compound, system, theory, remark, E(adduct INT4) − E(separated reactants) [kJ mol⁻¹], electronic energy of TS5 (Ge–O bond cleavage) relative to the separated reactants [kJ mol⁻¹], electronic energy of the product complex relative to the isolated reactants [kJ mol⁻¹]
the aqueous cleavage of the Ge-O bond of GeF3-OSiH3 (a cluster model of SiGe's oxide) by acid hydrolysis with H3O⁺, "3 further explicit waters, etchant at 1 mol/L, associative path", ωB97M-V/SMD//B3LYP-D4, this method missed its lab check, -76.7, -36.8, -81.0